Ba2NiRhZn6 in R-3m
functional: r2SCAN
unscreened intraband plasma energy: 2.62 eV
smallest principal Drude plasma energy ħω_p: 2.21 eV
fraction of incident sunlight absorbed by an opaque specimen: 50 %
light transmittance τ_v of a 10 nm layer: 32 %
mean imaginary part of the interband dielectric function from 800 to 2500 nm: 25

Mg2ZrIr2 in Cmmm
functional: r2SCAN
CIE L*: 82
redness (a*): -4
CIELAB b* (+ yellow, − blue): 12
C* (CIELAB color): 13

MgBeGeO4 in I-4
functional: r2SCAN
V_zz at the Mg nucleus: 2.39 ×10²¹ V/m²
η_Q(Mg): 0.00
magnitude of the Mg quadrupole coupling constant: 11.5 MHz
frequency of the uppermost Mg NQR line: 3.45 MHz
V_zz at the Be nucleus: -0.025 ×10²¹ V/m²
η_Q(Be): 0.00

C13H12S2 in P21212
functional: r2SCAN
band gap E_g neglecting spin-orbit coupling (r2SCAN): 3.57 eV

GaCrF3 in P-1
functional: HSE06
calculated energy gap: 1.96 eV

K3Y2US6 in C2/m
functional: r2SCAN+rVV10 shifted to the HSE06 gap
static refractive index n(0): 2.41
electronic part of the relative permittivity (ε_el): 5.79
index of refraction at 589 nm: 2.00
birefringence Δn at long wavelengths: 0.364
birefringence at 589 nm: 0.131
direct absorption onset at α = 1 μm⁻¹: 1.04 eV

La2O3 in R-3
functional: r2SCAN
DOS effective mass m_d* of the conduction band: 0.66 m_0
N_c at 300 K: 1.4e+19 cm^-3
splitting between the lowest and second-lowest conduction bands: 0.84 eV
hole effective mass: 2.3 m_0
hole DOS effective mass: 6.1 m_0
effective DOS N_v (T = 300 K): 3.8e+20 cm^-3

C10H8AgClN2 in C2/c
functional: r2SCAN+rVV10 shifted to the HSE06 gap
static refractive index n(0): 1.91
electronic part of the relative permittivity (ε_el): 3.64
index of refraction at 589 nm: 1.99
birefringence Δn at long wavelengths: 0.399
birefringence at 589 nm: 0.487
direct absorption onset at α = 1 μm⁻¹: 2.70 eV

Li2Sb in P-62c
functional: r2SCAN
Im ε_inter at ħω = 0.5 eV: 4.9
Im ε_inter at ħω = 0.75 eV: 15
Im ε_inter at ħω = 1 eV: 7.4
Im ε_inter at ħω = 1.25 eV: 14
Im ε_inter at ħω = 1.5 eV: 16
Im ε_inter at ħω = 2 eV: 5.1

MgRhPt2 in P4/mmm
functional: r2SCAN
CIE L*: 88
redness (a*): 0.00
CIELAB b* (+ yellow, − blue): 5
C* (CIELAB color): 5

HfZnIn2 in P4/mmm
functional: r2SCAN
CIE L*: 81
redness (a*): -1
CIELAB b* (+ yellow, − blue): -2
C* (CIELAB color): 2

Na2Li(NH2)3 in P42/m
functional: r2SCAN
in-plane (ab) electron effective mass: 0.47 m_0
electron m* (∥ c): 0.52 m_0

NbV3Ru2 in Cmmm
functional: r2SCAN
Im ε_inter at ħω = 3 eV: 29
Im ε_inter at ħω = 5 eV: 12

YNi2Ga2 in I4/mmm
functional: r2SCAN
DOS(E_F): 0.61 per eV per atom

SrAgZn11 in C2/m
functional: r2SCAN
Im ε_inter at ħω = 3 eV: 11
Im ε_inter at ħω = 5 eV: 3.3

MgMn4Cr2O12 in C2
functional: r2SCAN+U+rVV10
absolute difference between majority- and minority-spin VBM energies: 1.13 eV
CBM offset between the two spin channels: 0.86 eV

CaGdAgS3 in C2/m
functional: HSE06
calculated energy gap: 1.56 eV

ZnPuF5 in C2/c
functional: r2SCAN+U
mean atoms-in-molecules (AIM) charge on Zn: 1.54 e
mean atoms-in-molecules (AIM) charge on Pu: 2.36 e
mean atoms-in-molecules (AIM) charge on F: -0.78 e

RbAlSe2 in Fddd
functional: HSE06
calculated direct band gap: 3.58 eV
calculated band-gap energy (incl. SOC): 3.58 eV

Ru2Rh4Pt3 in C2/m
functional: r2SCAN
Ru 4d orbital occupancy per atom: 7.1
occupied Ru 4d band center relative to the Fermi level: -3.29 eV
Rh 4d orbital occupancy per atom: 8.2
occupied Rh 4d band center relative to the Fermi level: -3.03 eV
Pt 5d orbital occupancy per atom: 8.8
occupied Pt 5d band center relative to the Fermi level: -4.07 eV

Tl2InSe3 in C2/c
functional: r2SCAN+rVV10
Im ε_inter at ħω = 3 eV: 9.4
Im ε_inter at ħω = 5 eV: 8.4

C14H14Cl2N2O4Pt in C2/c
functional: r2SCAN+rVV10
energy above the convex hull: 246 meV per atom
cohesive energy per atom: 4.90 eV per atom
volumetric mass density: 2.30 g/cm³
formation energy E_f calculated with spin–orbit coupling (SOC): -0.297 eV per atom

ScSAt in Pmmn
functional: HSE06
calculated direct band gap: 2.23 eV
calculated band-gap energy (incl. SOC): 1.59 eV
calculated smallest direct gap including spin–orbit coupling (SOC): 1.70 eV

BaSrRh2Ge2 in P4mm
functional: r2SCAN+rVV10
elastic tensor component C11: 109 GPa
elastic tensor component C12: 38.0 GPa
elastic tensor component C13: 17.4 GPa
elastic tensor component C33: 24.5 GPa
elastic tensor component C44: 15.5 GPa
elastic tensor component C66: 59.5 GPa